DFT results

OH-covered a-Ta2O5 with 4.7 OH nm⁻², reaction O-Hf(NMe2)3* + H2O → O-Hf(NMe2)2(OH)* + HNMe2 (co-reactant's ligand exchange; following O-H* + Hf(NMe2)4 → O-Hf(NMe2)3* + HNMe2; the grafted Hf is bonded to one O and one OH of the surface), A = 1.27 nm² per surface cell
functional: rev-vdW-DF2//r2SCAN+rVV10
remark: r2SCAN+rVV10 missed its lab check on barriers; a barrierless path may exist; a lower path may exist; one patch of a glass that a learned potential made; other bonds change too; the starting surface has a lower form
reverse barrier (from the adsorbed products): 0.98 eV
overall barrier (largest rise from any state to a later one, desorption included): 0.45 eV

Mn occupying Ni sites at a symmetric tilt boundary in CsCl-type NiAl (Σ = 5, boundary plane (210), tilt axis [001]), 1.36 solute atoms/nm²
functional: r2SCAN + Landauer transport
remark: this method missed its lab check on pure metals' clean boundaries; what a magnetic solute adds depends strongly on the functional; may not be converged
specific resistance of one spin channel alone (spin up): 1.67 fΩ m²
specific resistance of one spin channel alone (spin down): 2.18 fΩ m²

elementary step CHOH* + * → COH* + H* on Ir(100)
functional: harmonic transition-state theory on RPBE//rev-vdW-DF2
log10 of the forward rate constant in s⁻¹ (200 °C): 8.1
log10 of the forward rate constant in s⁻¹ (300 °C): 8.9
log10 of the forward rate constant in s⁻¹ (400 °C): 9.6
log10 of the backward rate constant in s⁻¹ (300 °C, per site at unit coverages): 2.7

BeTe (F-43m), in shear on (111) along [1-10], other stresses relaxed
functional: r²SCAN
strain normal to the plane (at 21% shear strain): 0.9 %
strain normal to the plane (at 24.5% shear strain): 1.0 %
strain normal to the plane (at 28% shear strain): 1.0 %
strain normal to the plane (at 31.5% shear strain): 1.0 %
strain normal to the plane (at 35% shear strain): 1.1 %
strain normal to the plane (at 37.2% shear strain): 1.3 %

CH3C(C)CH3* dissociation to CH3C(C)CH2* + H* on the (110) face of Al-terminated D0₂₃ (ZrAl3-type) ZrAl3
functional: rev-vdW-DF2
C-H distance in the transition state (breaking bond): 1.82 Å
magnitude of the transition state's imaginary frequency (rigid slab): 818 cm-1
net Bader charge on the adsorbate in the transition state: -2.26 e
zero-point correction to the forward barrier: -0.17 eV

the aqueous oxidation of the Ge-Si bond of GeH(OH)2-SiH3 (a cluster model of SiGe) by H2O2 with F⁻, 3 further explicit waters, etchant at 1 mol/L, its parts already together, multistep oxidation
functional: PBE0-D3(BJ)/SMD//B3LYP-D4
remark: this method missed its lab check
Gibbs energy of the fifth transition state relative to the separated reactants (Ge-O forms, O-O breaks and 2 H transfers, 25 °C): 60.3 kJ/mol
Gibbs energy of the product complex relative to the separated reactants (25 °C): -437.4 kJ/mol

the reaction Rh(acac)3* + H* → Rh(acac)2* + Hacac* on Rh(211) precovered with 10.1 H per nm², 1.78 nm² cell, Hacac: acetylacetone (enol), acac: acetylacetonate
functional: harmonic transition-state theory on RPBE//rev-vdW-DF2
remark: the barrier may be too low, as DFT didn't follow the whole path; a lower path may have been missed; only an estimate, as no saddle converged; may be too fast, as any rise to the separated fragments isn't counted
log10 of the forward rate constant in s⁻¹ (200 °C, per site at unit coverages): -6.1
log10 of the forward rate constant in s⁻¹ (300 °C, per site at unit coverages): -2.7
log10 of the forward rate constant in s⁻¹ (400 °C, per site at unit coverages): -0.3

bixbyite In2O3, carbon on the oxygen site neighboring titanium on the indium site, charge +2, spin 1/2, on the In site with 6 O at a mean 2.19 Å, about C1 symmetry, nucleus: O with 1 C at 1.37 Å and 1 Ti at 2.00 Å, 1.37 Å from the atom with the most spin
functional: r2SCAN on HSE06 geometries
remark: in a test radical the isotropic part was over 25% off the all-electron value
isotropic ¹⁷O hyperfine coupling a: -32.5 MHz
axial ¹⁷O hyperfine coupling b (A∥ = a + 2b): -28.1 MHz

bare Si(100) p(2x2) slab with tilted dimers, one impact of a neutral 25 eV F atom, normal incidence, impact line 1.79 Å from a top Si atom and 0.84 Å from another Si atom 1.4 Å below the top, slab at 0 K
functional: RPBE on r2SCAN geometries
remark: not checked against measurements; not converged with the k-mesh; one trajectory, not a mean
lasting energy change (of the relaxed slab holding the F and whatever left it, at rest, over the untouched slab and the free projectile): -1.05 eV

a-SiO2 surface with an areal OH density of 4.1 × 10¹⁴ cm⁻², reaction O-H* + O-B(OiPr)2* → (O)2B(OiPr)* + iPrOH (later ligand exchange; following O-H* + B(OiPr)3 → O-B(OiPr)2* + iPrOH; the grafted B is bonded to one O of the surface), in-plane supercell area of 1.45 nm²
functional: HSE06-D3(BJ)//r2SCAN+rVV10 with a ωB97M-V cluster correction
remark: r2SCAN+rVV10 missed its lab check on barriers; one patch of a glass that a learned potential made
activation barrier: 1.09 eV
reverse barrier (from the adsorbed products): 0.46 eV
overall barrier (largest rise from any state to a later one, desorption included): 1.09 eV

adsorbed SiO on the Si-terminated (110) surface of Mo3Si at a preadsorbed Si coverage of 17.7 atoms nm⁻², in-plane cell area 1.35 nm²
functional: rev-vdW-DF2
remark: the surface itself rearranges; the search may have missed a lower arrangement of the layer
shortest bond from adsorbate O to surface Si: 1.67 Å
shortest bond from adsorbate Si to surface Si: 2.54 Å
O-Si bond length within the adsorbate: 1.70 Å

an O vacancy with added SH near the interface of amorphous SiO2 on amorphous InGaZnO4, 0.8 Å into the amorphous InGaZnO4 from interface 1
functional: HSE
remark: one site in one model; the glass itself may hold the carrier; the passivant doesn't stay bonded at the defect; includes a wider rearrangement of the stack; an unsure charge correction; this method missed its lab check
transition level above valence band of amorphous InGaZnO4 (+5/+1): 1.90 eV